Computed values

Q: What does harmonic transition-state theory on optB88-vdW//rev-vdW-DF2 give for the surface reaction cyclo[CH(O)CH₂CH₂CHCHCH₂CH₂CH](ads) → cyclo[CCH(O)CH₂CH₂CHCHCH₂CH₂](ads) + H(ads) on Ir(100) (remark: the same calculation in rev-vdW-DF2 missed its lab check on barriers; no saddle was found on the path)?
A: The log10 k_fwd (s⁻¹) at 200 °C is 12.7, the log10 k_fwd (s⁻¹) at 300 °C is 12.8, the log10 k_fwd (s⁻¹) at 400 °C is 12.9 and the log10 of the backward rate constant in site⁻¹ s⁻¹ at 300 °C and unit coverages is 4.1.